First-principles data

According to r2SCAN, an O atom (bonded to 1 In and 2 Ga; 2.63 Å from the defect) at interstitial H (charge -1; as H on metal; nearest metals In at 1.8 Å, In at 2.0 Å, Ga at 2.8 Å, Ga at 2.8 Å and In at 3.2 Å) in indium gallium oxide (amorphous, 1 In per 5 Ga) (remark: not checked against measurements; a learned potential made the glass; usually not the lowest form at this charge; includes a lasting rearrangement of the glass; without the cell's charged background, about 0.2 eV higher per unit of positive charge; with the core hole its sign may differ) has an initial-state O 1s binding-energy shift (relative to its element's mean in the defect-free film) of 0.25 eV and an initial-state O 1s binding-energy shift (relative to the same atom without the defect) of 0.12 eV.

According to r2SCAN, an O atom (bonded to 1 In and 2 Ga; 3.96 Å from the defect) at interstitial H (charge +1; as a hydroxyl; nearest metals Zn at 2.3 Å, In at 2.4 Å, In at 2.6 Å, In at 2.7 Å and In at 3.5 Å) in amorphous indium gallium zinc oxide with an atomic ratio of In:Ga:Zn = 3:2:1 (remark: not checked against measurements; a learned potential made the glass; without the cell's charged background, about 0.2 eV higher per unit of positive charge; with the core hole its sign may differ) has an initial-state O 1s binding-energy shift (relative to its element's mean in the defect-free film) of 0.72 eV and an initial-state O 1s binding-energy shift (relative to the same atom without the defect) of 0.15 eV.

According to r2SCAN, an O atom (bonded to 2 In and 1 Zn; 3.75 Å from the defect) at an O vacancy holding one H (charge -1; as H on metal; the missing O was bonded to 2 In and 2 Zn; nearest metals Zn at 1.7 Å, In at 1.8 Å, Zn at 2.0 Å, In at 2.4 Å and In at 3.5 Å) in amorphous indium gallium zinc oxide with an atomic ratio of In:Ga:Zn = 2:1:3 (remark: not checked against measurements; a learned potential made the glass; it may ionize in a larger cell; metals trap two of the electrons, and in HSE06 such forms are almost never as stable as charge +1; without the cell's charged background, about 0.2 eV higher per unit of positive charge; with the core hole its sign may differ) has an initial-state O 1s binding-energy shift (relative to its element's mean in the defect-free film) of -0.25 eV and an initial-state O 1s binding-energy shift (relative to the same atom without the defect) of -0.08 eV.

At the r2SCAN level, an O atom (bonded to 1 In, 1 Ga and 1 Zn; to 3 In, 1 Ga and 1 Zn without the defect; 3.83 Å from the defect) at an O vacancy with one H 2.3 Å away (charge -1; as H on metal; the missing O was bonded to 3 In and 1 Ga; the metals nearest to the vacant site are In at 1.9 Å, In at 1.9 Å, Ga at 2.1 Å, In at 2.6 Å and Ga at 3.6 Å) in a-InGaZnO₄ (remark: not checked against measurements; a learned potential made the glass; it may ionize in a larger cell; metals trap two of the electrons, and in HSE06 such forms are almost never as stable as charge +1; without the cell's charged background, about 0.2 eV higher per unit of positive charge; with the core hole its sign may differ) shows an initial-state O 1s binding-energy shift (relative to its element's mean in the defect-free film) of -0.07 eV and an initial-state O 1s binding-energy shift (relative to the same atom without the defect) of -0.16 eV.